{"compound": "SrPbTi₂O₆", "space_group": "Amm2", "system": "(001) plane strained biaxially by -3%, remaining dimensions unchanged", "method": "PBE", "harmonic average of the effective mass of holes over crystal directions [m0]": 0.625}
{"compound": "Al₃PAs₂", "space_group": "Cmc2₁", "method": "RPBE+D3(BJ)", "harmonic average of the effective mass of holes over crystal directions [m0]": 0.349}
{"compound": "strontium hafnate (SrHfO₃)", "space_group": "Cmcm", "system": "ε_[100] = +0.5%, uniaxial", "method": "PBE", "remark": "doubtful", "harmonic average of the effective mass of holes over crystal directions [m0]": 1.826}
{"compound": "MoWTe4", "space_group": "P-6m2", "method": "LDA", "remark": "doubtful", "harmonic average of the effective mass of holes over crystal directions [m0]": 1.200}
{"compound": "InGa₂Al₃N₆", "space_group": "P3m1", "system": "ε_[0001] = -3%, uniaxial", "method": "mBJ", "harmonic average of the effective mass of holes over crystal directions [m0]": 0.997}
{"compound": "K₆ZnSe₄", "space_group": "P6₃mc", "system": "biaxial ε_∥ = -0.75%, (0001) plane", "method": "PBE", "harmonic average of the effective mass of holes over crystal directions [m0]": 1.114, "strain energy [meV/atom]": 0.489, "avg. in-plane stress (+ = tension) [GPa]": -0.286}
{"compound": "monoclinic hafnium oxide", "method": "vdW-DF-cx", "harmonic average of the effective mass of holes over crystal directions [m0]": 2.540}
{"compound": "Sc2TaNbO8", "space_group": "I-4", "system": "-3% biaxial strain in the (001) plane, other dimensions held", "method": "PBEsol", "harmonic average of the effective mass of holes over crystal directions [m0]": 1.483, "strain energy [meV/atom]": 32.26, "avg. in-plane stress (+ = tension) [GPa]": -17.35}
{"compound": "SiO2", "space_group": "Pna21", "method": "PBE", "remark": "doubtful", "harmonic average of the effective mass of holes over crystal directions [m0]": 2.304}
{"compound": "ordered Ge₀.₅Si₀.₅O₂", "space_group": "F4̄3m", "method": "SCAN", "remark": "doubtful", "harmonic average of the effective mass of holes over crystal directions [m0]": 1.700}
{"compound": "brookite (titanium dioxide)", "system": "uniaxial ε_[001] = -3%, ε_⊥ = 0", "method": "PBE", "harmonic average of the effective mass of holes over crystal directions [m0]": 1.545, "strain energy [meV/atom]": 9.885, "σ_uniaxial (tensile > 0) [GPa]": -9.429, "expt.": "unstrained TiO2 (anatase, I41/amd): hole mass 0.8 m_e (298 K)"}
{"compound": "MgSnTa₂O₈", "space_group": "Amm2", "method": "PBE", "harmonic average of the effective mass of holes over crystal directions [m0]": 1.519}
{"compound": "Al₂GaAs₃", "space_group": "I4̄m2", "system": "biaxial ε_∥ = +3%, (110) plane", "method": "PBEsol+D3", "harmonic average of the effective mass of holes over crystal directions [m0]": 0.155, "strain energy [meV/atom]": 13.01, "avg. in-plane stress (+ = tension) [GPa]": 2.931}
{"compound": "GeHfO₂S", "space_group": "P4/mmm", "method": "AM05", "remark": "doubtful", "harmonic average of the effective mass of holes over crystal directions [m0]": 1.827}
{"compound": "Ge₃HfTi₂O₉", "space_group": "P4mm", "method": "RPBE", "harmonic average of the effective mass of holes over crystal directions [m0]": 0.793}
{"compound": "potassium disilicate (K₂Si₂O₅)", "space_group": "I4₁/a", "system": "biaxial ε_∥ = -1%, (110) plane", "method": "PBEsol", "remark": "doubtful", "harmonic average of the effective mass of holes over crystal directions [m0]": 5.246}